First-principles data

Within r2SCAN+rVV10, U2LiNa3Te6 (No. 12) is found to have a calculated least direct gap of 0.36 eV and a calculated band gap with spin-orbit coupling of 0.31 eV.
alpha-CsReO4 (I41/amd) was studied in r²SCAN, where its calculated least direct gap equals 4.82 eV and its calculated band gap with spin-orbit coupling equals 4.81 eV.
NbTi2O6 (No. 162) was studied in HSE06, where its calculated least direct gap equals 1.13 eV.
Pb6MoO12B2 (No. 63) was studied in HSE06, where its calculated least direct gap equals 3.00 eV, its calculated band gap with spin-orbit coupling equals 2.91 eV and its calculated least direct gap with spin-orbit coupling equals 2.91 eV.
Within HSE06, UTl2LiS4 (No. 10) is found to have a calculated least direct gap of 1.72 eV.
Within HSE06, C2H14F4O5SZr (P-1) is found to have a calculated least direct gap of 6.35 eV and a calculated band gap with spin-orbit coupling of 6.33 eV.
Within HSE06, C30H34O8 (No. 5) is found to have a calculated least direct gap of 5.46 eV and a calculated band gap with spin-orbit coupling of 5.42 eV.
Within HSE06, Pr2SiO4CN2 (No. 2) (remark: 4f levels left out) is found to have a calculated least direct gap of 5.13 eV.
C12H14Br2SiZr (No. 15) was studied in r2SCAN+rVV10, where its calculated least direct gap equals 2.78 eV.
cobalt silicofluoride (No. 148) was studied in HSE06, where its calculated least direct gap equals 5.31 eV.
Within r2SCAN+rVV10, MgLi3K3I8 (No. 166) is found to have a calculated least direct gap of 3.98 eV and a calculated band gap with spin-orbit coupling of 3.64 eV.
Na6BiF12 (P-1) was studied in r²SCAN, where its calculated least direct gap equals 1.21 eV and its calculated band gap with spin-orbit coupling equals 1.20 eV.
WZnMg2O6 (No. 146) was studied in HSE06, where its calculated least direct gap equals 4.66 eV, its calculated band gap with spin-orbit coupling equals 4.43 eV and its calculated least direct gap with spin-orbit coupling equals 4.56 eV.
β-beryllium dihydroxide was studied in HSE06, where its calculated least direct gap equals 7.48 eV and its calculated band gap with spin-orbit coupling equals 7.48 eV.
CaScO5As (No. 15) was studied in r²SCAN, where its calculated least direct gap equals 3.68 eV.
Within HSE06, HoKP4O12 (No. 15) (remark: 4f levels left out) is found to have a calculated least direct gap of 7.47 eV.
Within HSE06, EuCaNBr (No. 160) is found to have a calculated least direct gap of 1.52 eV.
Within HSE06, Ni2Mn3TiP6O24 (No. 1) is found to have a calculated least direct gap of 2.21 eV.
Within HSE06, TaCoSe4 (No. 31) is found to have a calculated least direct gap of 0.11 eV and a calculated band gap with spin-orbit coupling of 0.00 eV.
Within HSE06, C9H8F7NSi (No. 2) is found to have a calculated least direct gap of 3.97 eV and a calculated band gap with spin-orbit coupling of 3.88 eV.
Within HSE06, BaHg2B2O6 (No. 2) is found to have a calculated least direct gap of 3.53 eV, a calculated band gap with spin-orbit coupling of 2.77 eV and a calculated least direct gap with spin-orbit coupling of 3.54 eV.
Within HSE06, Fe2CuRbBr8 (No. 12) is found to have a calculated least direct gap of 1.84 eV.
ZnBeTe2 (Pmc21) was studied in HSE06, where its calculated least direct gap equals 2.75 eV, its calculated band gap with spin-orbit coupling equals 2.17 eV and its calculated least direct gap with spin-orbit coupling equals 2.46 eV.
Experiment gives AgIO4 (I41/a) a band gap of 1.69 eV (direct). Within HSE06, scheelite-type silver(I) periodate is found to have a calculated least direct gap of 1.96 eV, a calculated band gap with spin-orbit coupling of 1.62 eV and a calculated least direct gap with spin-orbit coupling of 1.81 eV.